First-principles data

| Formula | Space group | Theory | Remark | Result |
|---|---|---|---|---|
| AlFeCrTi | F4̄3m, cubic | r2SCAN | - | energy above the convex hull 4 meV/atom; cohesive energy 4.38 eV/atom; ρ 5.71 g cm⁻³ |
| PdFe₄Ta | F4̄3m, cubic | r2SCAN | - | tantalum electric field gradient (Vzz) 0.00 ×10²¹ V/m²; iron electric field gradient (Vzz) -5.76 ×10²¹ V/m²; (Vxx − Vyy)/Vzz at the Fe site 0.00; palladium electric field gradient (Vzz) 0.00 ×10²¹ V/m² |
| W₂Mg₄O₉ | C2/c, monoclinic | r²SCAN+U | - | density of states effective mass for electrons 4.5 m_e; effective conduction band density of states (300 K) 2.4e+20 cm^-3; spacing of the two lowest conduction bands in the spin channel of the CBM 0.00 eV; E_CBM(opposite spin) − E_CBM 0.40 eV; effective hole mass 5.2 m_e; hole density-of-states effective mass 5.0 m_e |
| ZnNiDy | P6̄2m, hexagonal | r2SCAN | - | Drude plasma frequency 3.84 eV; root-mean-square Fermi velocity 3.68 ×10⁵ m/s; interconnect figure of merit ρλ 13.5 ×10⁻¹⁶ Ω m²; plasma frequency along the direction where it is lowest 3.25 eV; maximum Drude plasma frequency 4.81 eV; figure of merit ρλ along the optimal transport axis 8.65 ×10⁻¹⁶ Ω m² |
| Be₁₃Ca | Fm3̄c, cubic | r2SCAN | - | K0 100 GPa |
| LiNH₁₁B₃ | Cc, monoclinic | r²SCAN+rVV10 | - | ΔEf -0.3 eV/atom |
| La4CoInTe | Cmcm | r2SCAN | - | DOS(EF) (with SOC) 0.69 per eV per atom |
| monoclinic FeUGe | - | r2SCAN | - | average Bader charge of U 1.17 e; average Bader charge of Fe -0.25 e; average Bader charge of Ge -0.92 e |
| NbTiCP | P6₃mc, hexagonal | r2SCAN | - | interband ε2 at 0.5 eV 61; interband ε2 at 0.75 eV 49; interband ε2 at 1 eV 41; interband ε2 at 1.25 eV 32; interband ε2 at 1.5 eV 27; interband ε2 at 2 eV 19 |
| CdCeK₂S₄ | P2/m, monoclinic | r²SCAN+rVV10 | - | energy offset between the first and second valence bands 0.18 eV |
| HfSm₃K₃S₈ | R3̄m, rhombohedral | r²SCAN+rVV10 shifted to the HSE06 gap | 4f levels left out | direct absorption onset at α = 1 μm⁻¹ 3.41 eV; theoretical onset–gap separation (E_onset − E_gap) 0.63 eV; direct absorption onset at α = 10 μm⁻¹ 3.68 eV; coefficient of direct absorption for 589 nm light 0.00 per μm; theoretical maximum power conversion efficiency of a 0.5 μm thick solar cell from direct absorption 2.1 % |
| NbAg₃Cl₈ | C222, orthorhombic | r²SCAN+rVV10 | - | shortest Nb–Cl bond length 2.33 Å; shortest Ag–Cl bond length 2.44 Å |
| KH₃As₄O₁₂ | P1, triclinic | r²SCAN shifted to the HSE06 gap | - | refractive index in the long-wavelength limit 1.69; high-frequency dielectric constant ε∞ 2.86; refractive index at a wavelength of 589 nm 1.71; birefringence in the long-wavelength limit 0.032; Δn at 589 nm 0.031; Vd 52 |
| BeMoF5 | C2/c | r²SCAN+U | - | VB1–VB2 splitting in the spin channel of the VBM 0.01 eV |
| Cs6RaBr8 | R-3 | r²SCAN+rVV10 | - | energy above the convex hull 60 meV/atom; cohesive energy 3.30 eV/atom; ρ 4.07 g cm⁻³; formation enthalpy with spin-orbit coupling -2.088 eV/atom |
| ordered Ba₀.₅Ca₀.₅Si | Pmc2₁, orthorhombic | r2SCAN | - | C11 98.5 GPa; C12 20.1 GPa; C13 23.6 GPa; C22 49.7 GPa; C23 26.6 GPa; C33 85.7 GPa |
| CsK₂O₆ | P6/mmm, hexagonal | r2SCAN | - | net spin moment 0.0 μB per atom |
| Ba3Pt8Ag | R3m | r2SCAN | - | volume per atom 20 A^3/atom |
| CuAgSe₃ | C2/c, monoclinic | r2SCAN | - | volume per atom 23 A^3/atom |
| BaMoB₂O₆ | P1̄, triclinic | r²SCAN+U | - | C44 25.2 GPa; C55 28.9 GPa; C66 64.4 GPa; C14 -13.6 GPa; C15 18.4 GPa; C16 -9.1 GPa |
| BaSI | C2/m | r²SCAN+rVV10 | - | energy offset between the first and second valence bands 0.55 eV |
| La6CuAg5 | Cmmm | r2SCAN | - | wavelength of the dip in R(λ) 580 nm; reflectivity at the bottom of the spectral dip 49 % |
| Sn₂AlCa | I4/mmm, tetragonal | r2SCAN | - | theoretical E_gap with SO coupling 0.00 eV |
| TiNbAuZn | Pmmm | r2SCAN | - | titanium electric field gradient (Vzz) 3.54 ×10²¹ V/m²; (Vxx − Vyy)/Vzz at the Ti site 0.11; magnitude of CQ(Ti) 21.1 MHz; highest ν_NQR(Ti) 4.52 MHz; niobium electric field gradient (Vzz) 3.93 ×10²¹ V/m²; (Vxx − Vyy)/Vzz at the Nb site 0.28 |